First-principles data

PBEsol run on CuSbTe2 in R-3m finished: volume = 34.7 Å³/atom
r2SCAN run on VCaSrO3 in P2/c, m/n superlattice, m = 2, n = 2 (remark: not the ground state) finished: volume = 13.3 Å³/atom